{"compound": "HgNa2Se2", "space_group": "I4/mmm", "system": "biaxially strained by -0.8% in the (001) plane", "method": "r2SCAN meta-GGA", "static εr": 7.0}